DFT results

* monoclinic GaAl$_7$N$_8$ (Cm), substitutional Mn on the Ga site (MnGa), atomically ordered alloy: HSE06 closest manganese–nitrogen distance, charge state +2 1.79 Å, Mn dopant offset from the lattice site at q = +2 0.02 Å, closest manganese–nitrogen distance, charge state +1 1.87 Å, Mn dopant offset from the lattice site at q = +1 0.04 Å, closest manganese–nitrogen distance, charge state 0 1.91 Å, Mn dopant offset from the lattice site at q = 0 0.02 Å
* c-BN, substitutional Mn on the B site (MnB): r²SCAN (remark: this charge state isn't settled) closest manganese–nitrogen distance, charge state +1 1.74 Å, Mn dopant offset from the lattice site at q = +1 0.02 Å, closest manganese–nitrogen distance, charge state 0 1.77 Å, Mn dopant offset from the lattice site at q = 0 0.01 Å
* orthorhombic Si$_2$CN$_4$ (Aea2), substitutional Mn on the Si site (MnSi): HSE06 closest manganese–nitrogen distance, charge state -2 2.00 Å, Mn dopant offset from the lattice site at q = -2 0.33 Å